Task: estimate the DFT-r2SCAN result for the F_i defect in W (Pm-3n, #223) (F at its preferred site, with 5 W in its coordination shell).
Answer: vibrational energy ħω of F in the fixed host (lowest of three modes) 30 meV, vibrational energy ħω of F in the fixed host (middle of three modes) 60 meV and vibrational energy ħω of F in the fixed host (highest of three modes) 60 meV